First-principles data

Ca3Cu2Zn2Si4 (space group Immm) by DFT (r2SCAN) → mean Bader charge (Ca) 1.40 e, mean Bader charge (Cu) -0.30 e, mean Bader charge (Zn) -0.39 e, mean Bader charge (Si) -0.70 e
BaNi3Si2 (space group P63/mmc) by DFT (r2SCAN) → nearest neighbours (Ni–Si) 2.28 Å, nearest neighbours (Ni–Ni) 2.53 Å, nearest neighbours (Ba–Si) 3.40 Å